DFT results

Crystal	Space group	Method	Result
BiSn₂In₅	Pbam, #55	r2SCAN	centre of gravity of the occupied Sn 5p states with respect to the Fermi energy -2.85 eV; Bi 6s orbital occupancy per atom 1.7; centre of gravity of the occupied Bi 6s states with respect to the Fermi energy -10.70 eV; Bi 6p orbital occupancy per atom 3.2; centre of gravity of the occupied Bi 6p states with respect to the Fermi energy -2.53 eV
TlKTe₅	Cm, #8	r2SCAN+rVV10	centre of gravity of the occupied Te 5s states with respect to the Fermi energy -11.24 eV; Te 5p orbital occupancy per atom 4.2; centre of gravity of the occupied Te 5p states with respect to the Fermi energy -2.80 eV
Ta₂TiSe₄S₂	P3m1, #156	r2SCAN+rVV10	centre of gravity of the occupied S 3p states with respect to the Fermi energy -3.06 eV
NbTeSe4	C2/c	r2SCAN+rVV10	centre of gravity of the occupied Se 4p states with respect to the Fermi energy -3.02 eV
La₈GeSe₇	Fm3̄m, #225	r2SCAN+rVV10	centre of gravity of the occupied Ge 4p states with respect to the Fermi energy -1.71 eV; Se 4p orbital occupancy per atom 4.5; centre of gravity of the occupied Se 4p states with respect to the Fermi energy -4.38 eV
La₅CTe₄	I4, #79	r2SCAN+rVV10	centre of gravity of the occupied Te 5s states with respect to the Fermi energy -12.01 eV; Te 5p orbital occupancy per atom 4.4; centre of gravity of the occupied Te 5p states with respect to the Fermi energy -3.75 eV
SnInCo₃S₂	R3̄m, #166	r2SCAN	centre of gravity of the occupied Sn 5s states with respect to the Fermi energy -7.77 eV; Sn 5p orbital occupancy per atom 2.5; centre of gravity of the occupied Sn 5p states with respect to the Fermi energy -3.89 eV; S 3p orbital occupancy per atom 4.4; centre of gravity of the occupied S 3p states with respect to the Fermi energy -5.04 eV
TiInMnS₃	Cmcm, #63	r2SCAN	centre of gravity of the occupied Ti 3d states with respect to the Fermi energy -2.97 eV; S 3p orbital occupancy per atom 4.7; centre of gravity of the occupied S 3p states with respect to the Fermi energy -4.06 eV
In₂Zr₃HfC₂	P3m1, #156	r2SCAN	centre of gravity of the occupied In 5p states with respect to the Fermi energy -2.24 eV; C 2p orbital occupancy per atom 3.3; centre of gravity of the occupied C 2p states with respect to the Fermi energy -3.29 eV
Chevrel-phase Mo₆PbS₈	-	r2SCAN	centre of gravity of the occupied S 3p states with respect to the Fermi energy -3.72 eV
Sn₂Ba₂Sb₃	C2/m, #12	r2SCAN+rVV10	centre of gravity of the occupied Sb 5s states with respect to the Fermi energy -9.32 eV; Sb 5p orbital occupancy per atom 3.9; centre of gravity of the occupied Sb 5p states with respect to the Fermi energy -2.60 eV
ScYSb₂	P4/mmm, #123	r2SCAN+rVV10	centre of gravity of the occupied Sb 5p states with respect to the Fermi energy -2.37 eV
Ti₃InS₆	R3̄, #148	r2SCAN	centre of gravity of the occupied S 3p states with respect to the Fermi energy -3.62 eV
MnTl₂Sb₂Se₆	C2/m, #12	r2SCAN+rVV10	centre of gravity of the occupied Sb 5s states with respect to the Fermi energy -8.64 eV; Sb 5p orbital occupancy per atom 2.5; Se 4p orbital occupancy per atom 4.5; centre of gravity of the occupied Se 4p states with respect to the Fermi energy -2.84 eV
La₄SiAsTe₂	P2/m, #10	r2SCAN+rVV10	centre of gravity of the occupied As 4s states with respect to the Fermi energy -10.43 eV; As 4p orbital occupancy per atom 3.8; centre of gravity of the occupied As 4p states with respect to the Fermi energy -2.43 eV; Te 5s orbital occupancy per atom 1.6; centre of gravity of the occupied Te 5s states with respect to the Fermi energy -11.75 eV; Te 5p orbital occupancy per atom 4.4
MnPb₂NaCl₈	P2/m, #10	r2SCAN+U+rVV10	centre of gravity of the occupied Cl 3p states with respect to the Fermi energy -2.13 eV
Bi₄AlBa₄	P4₂/nmc, #137	r2SCAN+rVV10	centre of gravity of the occupied Bi 6p states with respect to the Fermi energy -1.09 eV
PuAg₃Cl₈	C2/m, #12	r2SCAN+rVV10	centre of gravity of the occupied Cl 3p states with respect to the Fermi energy -2.84 eV
Cu₂GeTe₂Se	Cmc2₁, #36	r2SCAN+rVV10	centre of gravity of the occupied Te 5s states with respect to the Fermi energy -11.84 eV; Te 5p orbital occupancy per atom 4.5; centre of gravity of the occupied Te 5p states with respect to the Fermi energy -3.38 eV; Se 4p orbital occupancy per atom 4.5; centre of gravity of the occupied Se 4p states with respect to the Fermi energy -4.52 eV
Y6GeAs3S2	C2/m	r2SCAN	centre of gravity of the occupied As 4s states with respect to the Fermi energy -11.07 eV; As 4p orbital occupancy per atom 4.0; centre of gravity of the occupied As 4p states with respect to the Fermi energy -2.96 eV; S 3p orbital occupancy per atom 4.7; centre of gravity of the occupied S 3p states with respect to the Fermi energy -4.92 eV
Sn₂AgSb₃	Cc, #9	r2SCAN+rVV10	centre of gravity of the occupied Sb 5s states with respect to the Fermi energy -9.72 eV; Sb 5p orbital occupancy per atom 3.5; centre of gravity of the occupied Sb 5p states with respect to the Fermi energy -3.07 eV
TlLiK₂Sb₂	Ibam, #72	r2SCAN+rVV10	centre of gravity of the occupied Sb 5s states with respect to the Fermi energy -8.45 eV; Sb 5p orbital occupancy per atom 4.1; centre of gravity of the occupied Sb 5p states with respect to the Fermi energy -1.50 eV
Zr₄CSb₂P	P3̄m1, #164	r2SCAN	centre of gravity of the occupied Sb 5p states with respect to the Fermi energy -2.82 eV; P 3p orbital occupancy per atom 3.7; centre of gravity of the occupied P 3p states with respect to the Fermi energy -4.11 eV
GaTlGeTe₃	Cmcm, #63	r2SCAN+rVV10	centre of gravity of the occupied Te 5p states with respect to the Fermi energy -2.72 eV